DFT results

Compound & Space group & System & Functional & Remark & Result \\
\hline
Ag2Al2S2TeSe & P1 & - & rMS-RPBEl & - & calculated band gap 1.73 eV \\
Ca3Mg7Zn2 & C2/m & neutral H interstitial, 36-atom cell & LDA & doubtful: the cell, or its vacuum, may be too small for this result & density of states within about 0.4 eV of the Fermi level 0.542 states/eV per atom \\
Ti3C2O(010) surface & #12 & slab thickness = 9.1 Å & r²SCAN & - & work function 3.12 eV \\
Ag2GaAlO4 & #82 & silicon atom occupying a gallium lattice site, substituted fraction x = 1/4 & HSE & - & calculated widest gap near the Fermi level 1.847 eV; calculated gap between filled and empty levels 0.000 eV \\